According to DD-r2SCANH with spin-orbit coupling, Be2Ge2AsP3 (space group C2) has a DD-r²SCANH direct–fundamental gap difference Eg,dir − Eg of 0.40 eV.